Computed values

a-Si0.57Ge0.43O2 by r2SCAN+rVV10 (remark: a learned potential made the glass) -> material density 2.796 g/cm³, Young's modulus 56.073 GPa, average coordination number of the cations 4.010, bond length (mean) 1.676 Å, formation energy per atom (E_form) -2.431 eV/atom